Calculated properties

* C17H20N2O [P1, no. 1]: r2SCAN+SOC VB spin splitting 0.00 meV, conduction band spin-splitting energy 0.00 meV
* Sc2W3O12 [P2/c, no. 13]: r2SCAN+SOC VB spin splitting 0.00 meV, valence-band spin-splitting constant 0.00 eV Å, conduction band spin-splitting energy 0.00 meV, spin-splitting parameter α of the conduction band 0.00 eV Å
* Y2MgNiO6 [P21/c]: r2SCAN+SOC VB spin splitting 0.00 meV, valence-band spin-splitting constant 0.00 eV Å, conduction band spin-splitting energy 0.00 meV, spin-splitting parameter α of the conduction band 0.00 eV Å
* PtSi64 [P-43m]: r2SCAN+SOC VB spin splitting 0.00 meV, valence-band spin-splitting constant 0.07 eV Å, conduction band spin-splitting energy 0.00 meV
* CsAl3P6O20 [Aea2, no. 41]: r2SCAN+SOC VB spin splitting 0.00 meV, conduction band spin-splitting energy 0.00 meV
* RbKPbF6 [P-31c]: r2SCAN+SOC VB spin splitting 0.00 meV, valence-band spin-splitting constant 0.00 eV Å, conduction band spin-splitting energy 0.00 meV, spin-splitting parameter α of the conduction band 0.00 eV Å
* RaPtO3 [P63mc, no. 186]: r2SCAN+SOC VB spin splitting 24 meV, conduction band spin-splitting energy 1 meV
* C10H16Cl5Cu3N4Se2 [C2/c]: r2SCAN+SOC VB spin splitting 0.00 meV, valence-band spin-splitting constant 0.00 eV Å, conduction band spin-splitting energy 0.00 meV, spin-splitting parameter α of the conduction band 0.00 eV Å
* CdTeBr6 [C2/m]: r2SCAN+SOC VB spin splitting 0.00 meV, valence-band spin-splitting constant 0.00 eV Å, conduction band spin-splitting energy 0.00 meV, spin-splitting parameter α of the conduction band 0.00 eV Å
* CaBiCuS3 [P21/m, no. 11]: r2SCAN+SOC VB spin splitting 0.00 meV, valence-band spin-splitting constant 0.00 eV Å, conduction band spin-splitting energy 0.00 meV, spin-splitting parameter α of the conduction band 0.00 eV Å
* C12H18Br2 [P21/c, no. 14]: r2SCAN+SOC VB spin splitting 0.00 meV, valence-band spin-splitting constant 0.00 eV Å, conduction band spin-splitting energy 0.00 meV, spin-splitting parameter α of the conduction band 0.00 eV Å
* Rb2CuVSe4 [Fddd, no. 70]: r2SCAN+SOC VB spin splitting 0.00 meV, valence-band spin-splitting constant 0.00 eV Å, conduction band spin-splitting energy 0.00 meV, spin-splitting parameter α of the conduction band 0.00 eV Å
* Ac2O2Te [I4/mmm, no. 139]: r2SCAN+SOC VB spin splitting 0.00 meV, valence-band spin-splitting constant 0.00 eV Å, conduction band spin-splitting energy 0.00 meV, spin-splitting parameter α of the conduction band 0.00 eV Å
* PbBiO2At [I4mm, no. 107]: r2SCAN+SOC VB spin splitting 0.00 meV, conduction band spin-splitting energy 400 meV, spin-splitting parameter α of the conduction band 2.5 eV Å
* Tl2Ag2TiSe4 [C222, no. 21]: r2SCAN+SOC VB spin splitting 15 meV, conduction band spin-splitting energy 140 meV, spin-splitting parameter α of the conduction band 0.54 eV Å
* RbTlSnS3 [Cmcm, no. 63]: r2SCAN+SOC VB spin splitting 0.00 meV, valence-band spin-splitting constant 0.00 eV Å, conduction band spin-splitting energy 0.00 meV, spin-splitting parameter α of the conduction band 0.00 eV Å
* K2Cu4Sc4S9 [C2/m, no. 12]: r2SCAN+SOC VB spin splitting 0.00 meV, valence-band spin-splitting constant 0.00 eV Å, conduction band spin-splitting energy 0.00 meV, spin-splitting parameter α of the conduction band 0.00 eV Å
* LaMg3As3 [P63/mmc]: r2SCAN+SOC VB spin splitting 0.00 meV, valence-band spin-splitting constant 0.00 eV Å, conduction band spin-splitting energy 0.00 meV, spin-splitting parameter α of the conduction band 0.00 eV Å
* Cs2NaCoO4 [P21/m, no. 11]: r2SCAN+SOC VB spin splitting 0.00 meV, valence-band spin-splitting constant 0.00 eV Å, conduction band spin-splitting energy 0.00 meV, spin-splitting parameter α of the conduction band 0.00 eV Å
* Rb3Sc2F9 [R-3c, no. 167]: r2SCAN+SOC VB spin splitting 0.00 meV, valence-band spin-splitting constant 0.00 eV Å, conduction band spin-splitting energy 0.00 meV, spin-splitting parameter α of the conduction band 0.00 eV Å
* ZrSiTe4 [Cmc21, no. 36]: r2SCAN+SOC VB spin splitting 12 meV, valence-band spin-splitting constant 0.29 eV Å, conduction band spin-splitting energy 3 meV
* C4H3N5O3 [P21/c]: r2SCAN+SOC VB spin splitting 0.00 meV, valence-band spin-splitting constant 0.00 eV Å, conduction band spin-splitting energy 0.00 meV, spin-splitting parameter α of the conduction band 0.00 eV Å
* SiO2 [P1, no. 1]: r2SCAN+SOC VB spin splitting 2 meV, conduction band spin-splitting energy 0.00 meV
* Tl6IBr5 [C2/m, no. 12]: r2SCAN+SOC VB spin splitting 0.00 meV, valence-band spin-splitting constant 0.00 eV Å, conduction band spin-splitting energy 0.00 meV, spin-splitting parameter α of the conduction band 0.00 eV Å
* K2CaMgBi2 [P-4m2, no. 115]: r2SCAN+SOC VB spin splitting 0.00 meV, valence-band spin-splitting constant 0.07 eV Å, conduction band spin-splitting energy 0.00 meV, spin-splitting parameter α of the conduction band 0.21 eV Å
* C18H14N4S3 [C2/c]: r2SCAN+SOC VB spin splitting 0.00 meV, valence-band spin-splitting constant 0.00 eV Å, conduction band spin-splitting energy 0.00 meV, spin-splitting parameter α of the conduction band 0.00 eV Å
* AtI [Cmcm, no. 63]: r2SCAN+SOC VB spin splitting 0.00 meV, valence-band spin-splitting constant 0.00 eV Å, conduction band spin-splitting energy 0.00 meV, spin-splitting parameter α of the conduction band 0.00 eV Å
* Na2TeO4 [Pbcn]: r2SCAN+SOC VB spin splitting 0.00 meV, valence-band spin-splitting constant 0.00 eV Å, conduction band spin-splitting energy 0.00 meV, spin-splitting parameter α of the conduction band 0.00 eV Å
* C12H32Au2Cl8N2O6 [P-1, no. 2]: r2SCAN+SOC VB spin splitting 0.00 meV, valence-band spin-splitting constant 0.00 eV Å, conduction band spin-splitting energy 0.00 meV, spin-splitting parameter α of the conduction band 0.00 eV Å
* C12H9Br2O4P [Pc, no. 7]: r2SCAN+SOC VB spin splitting 0.00 meV, valence-band spin-splitting constant 0.09 eV Å, conduction band spin-splitting energy 4 meV
* C24H32Cl4N8O2Pt [P-1, no. 2]: r2SCAN+SOC VB spin splitting 0.00 meV, valence-band spin-splitting constant 0.00 eV Å, conduction band spin-splitting energy 0.00 meV, spin-splitting parameter α of the conduction band 0.00 eV Å
* SrMgSbBr [R-3m, no. 166]: r2SCAN+SOC VB spin splitting 0.00 meV, valence-band spin-splitting constant 0.00 eV Å, conduction band spin-splitting energy 0.00 meV, spin-splitting parameter α of the conduction band 0.00 eV Å